crystal	symmetry	theory	result
Y3AuZn2AlGa2	Amm2	BEEF-vdW	mean density of states in a window of roughly ±0.4 eV centred on EF 0.505 states/eV per atom; mixing energy relative to Y3AuZn2Al3 and Y3AuZn2Ga3 in the P-62m structure -3.001 meV per atom
Cu3AlTe4	I-42m	hybrid DFT (HSE06)	mean density of states in a window of roughly ±0.4 eV centred on EF 0.494 states/eV per atom